We ran r2SCAN+rVV10 on the etch step (*Ge)2(*GeH)Ge(OH) + HCl(g) → (*Ge)2(*GeH)GeCl + H2O(g) (HCl replacing OH) on Ge(100)-(2×1), with one OH and one H on each dimer, and every OH on the same side of the row (at the Ge that starts bonded to O at 1.80, Ge at 2.44, Ge at 2.45 and Ge at 2.52 Å, whose 1.80 Å bond breaks, 1.28 nm² cell) (remark: this method missed its lab check on barriers; a higher saddle may lie on the way; the saddle covers only a later part of the step) and found that its activation energy relative to the start of the reaction path is 0.10 eV, its transition state energy E_TS referenced to the free reactants is -0.63 eV and its largest forward energy span between any two states of the reaction profile, including desorption is 0.63 eV.
We ran r2SCAN+rVV10 on the reaction O-SiMe2(NMe2)* + OH → O-SiMe(NMe2)(CH2)* + H2O (hydrogen abstraction by a radical; following O-H* + SiMe2(NMe2)2 → O-SiMe2(NMe2)* + HNMe2; the grafted Si is bonded to one O of the surface) on α-cristobalite SiO2(101) with 4.9 Q3 silanols (single Si-OH) per nm² (surface supercell of 1.63 nm²) (remark: not checked against measurements; no saddle was found) and found that its activation energy from the start of the reaction path is 0.00 eV and its maximum uphill energy along the full pathway through desorption, from any state to any later one is 0.17 eV.
When the reaction Si2H6(g) → SiH3* + SiH3* (dissociative adsorption) at the two atoms of one dimer (bare Si and bare Si) on H-terminated Si(001)-(2×1) except at the reaction site (surface supercell of 2.36 nm²) is calculated with rev-vdW-DF2//r2SCAN+rVV10 (remark: r2SCAN+rVV10 missed its lab check on barriers), the activation energy from the adsorbed state is 0.53 eV, the relative energy of the transition state (zero = separated reactants) is 0.10 eV, the reverse barrier is 2.61 eV and the E_a,overall (largest energy increase from any state to a later one) is 0.53 eV.
We ran ωB97M-V//r2SCAN+rVV10 on the etch step (*N)2(*NH)Si(NH2) + HF(g) → (*N)2(*NH)SiF + NH3(g) (HF replacing NH2) on (0001) surface of β-Si3N4 with 6.0 NH2 nm⁻² and 6.0 NH nm⁻² (cell area 1.50 nm²) (remark: r2SCAN+rVV10 missed its lab check on barriers) and found that its activation energy from the adsorbed state is 0.92 eV, its apparent activation barrier relative to the separated reactants is 0.24 eV and its reverse activation energy from the adsorbed products is 1.53 eV.
When the reaction HfCpCl3 → Hf(C5H5)Cl2* + Cl* (HfCpCl3 = trichloro(cyclopentadienyl)hafnium) on hydroxylated m-ZrO2(-111) with 4.5 × 10¹⁴ bridging OH/cm² (supercell area of 1.33 nm²) is calculated with rev-vdW-DF2//r2SCAN+rVV10 (remark: r2SCAN+rVV10 missed its lab check on barriers; includes a rearrangement of the surface), the activation barrier from the adsorbed state is 0.75 eV.
When the reaction Ru(acac)2(CO)2 → Ru(acac)2(CO)* + CO (Ru(acac)2(CO)2 = bis(acetylacetonato)dicarbonylruthenium) on model native oxide of Mo: a-MoO3, 4.1 OH nm⁻² (supercell area of 1.46 nm²) is calculated with rev-vdW-DF2//r2SCAN+rVV10 (remark: r2SCAN+rVV10 missed its lab check on barriers; from a constrained structure, not a true saddle; its electronic state is in doubt; one patch of a glass that a learned potential made), the activation barrier from the adsorbed state is 1.89 eV and the ΔE_TS (vs. separated reactants) is 0.84 eV.
We ran rev-vdW-DF2//r2SCAN+rVV10 on the etch step (*Si)2GeCl2 + Cl2(g) → (*Si)GeCl3 + *SiCl (Cl2 breaking the Ge-Si back bond; once the site has reacted with 1 Cl2) on Si0.5Ge0.5(100)-(2×1), with one Cl on each dimer atom (at a site where one Ge atom starts bonded to Cl at 2.14, Cl at 2.24, Si at 2.37, Si at 2.46 Å, 1.22 nm² cell) (remark: r2SCAN+rVV10 missed its lab check on barriers; a lower path may exist; includes the strain of a crowded layer; one random arrangement of the alloy) and found that its activation energy from the adsorbed state is 0.51 eV, its apparent activation barrier relative to the separated reactants is 0.32 eV, its reverse barrier is 2.56 eV and its E_a,overall (largest rise from any state to a later one) is 0.51 eV.
We ran HSE06-D3(BJ)//r2SCAN+rVV10 on the reaction Cl* + H* → HCl(g) (recombinative desorption) at the two atoms of one dimer (Si-Cl and Si-H) on otherwise clean Si(001)-2×1 with one C atom replacing the atom at the nearest equivalent top site not bonded to the site (surface supercell of 2.36 nm²) (remark: r2SCAN+rVV10 missed its lab check on barriers; no saddle was found) and found that its activation energy E_a is 2.86 eV.
We ran RPBE//r2SCAN+rVV10 on the reaction H(g) + CH3* → CH2* + H2(g) (abstraction by a radical) at a surface C atom on (111) surface of diamond covered with hydrogen except at the reaction site (H on an adjacent C, 0.88 nm² surface cell) (remark: r2SCAN+rVV10 missed its lab check on barriers) and found that its activation energy from the adsorbed state is 0.26 eV, its relative energy of the transition state (zero = separated reactants) is 0.34 eV, its reverse activation energy from the adsorbed products is 0.67 eV and its maximum uphill energy along the full pathway through desorption, from any state to any later one is 0.34 eV.
When the reaction OH* + ethanedithiol → C2H5S2* + H2O (ethanedithiol = 1,2-ethanedithiol) on amorphous HfO2 film surface with an areal OH density of 6.7/nm² (supercell area of 1.19 nm²) is calculated with r2SCAN+rVV10 (remark: this method missed its lab check on barriers; a lower path may exist; one patch of a glass that a learned potential made), the activation barrier from the adsorbed state is 0.51 eV and the ΔE_TS (vs. separated reactants) is -0.69 eV.
We ran HSE06-D3(BJ)//r2SCAN+rVV10 on the reaction H* + H* → H2(g) (recombinative desorption) at neighbouring atoms of two dimers in one row (Si-H and Si-H) on H-passivated Si(001)-(2×1) with one Sn atom immediately below the reaction site (surface supercell of 2.36 nm²) (remark: r2SCAN+rVV10 missed its lab check on barriers) and found that its activation energy E_a is 2.28 eV, its reverse activation energy from the adsorbed products is 0.00 eV and its maximum uphill energy along the full pathway through desorption, from any state to any later one is 2.34 eV.
We ran r2SCAN+rVV10 on the reaction [CH3O3S]* + MoCl5 → Cl* + [CH3O3S]MoCl4* at a full inhibitor layer of methanesulfonic acid (bound by MeSO3H → CH3SO3* + ½ H2; 6.1 per nm²) on clean W(110) (supercell area of 1.48 nm²) (remark: not checked against measurements; from a constrained structure, not a true saddle; the adsorbed precursor is ionized, so this holds only at about one per cell) and found that its activation barrier from the adsorbed state is 4.41 eV.